Simulation summary

We ran revPBE on CsCl-type RhIn and found that its mean density of states in a window of roughly ±0.2 eV centred on E_F is 0.603 states/eV per atom and its mean magnitude of the group velocity on the Fermi surface is 3.905 10⁵ m/s.
We ran LDA on t-zirconium(IV) oxide (uniaxial strain ∥ [110]: +3.6%) and found that its static dielectric constant is 60. In experiments on unstrained ZrO2 (tetragonal, P42/nmc), the static permittivity is 26 (ceramic, 298 K, at 100 kHz).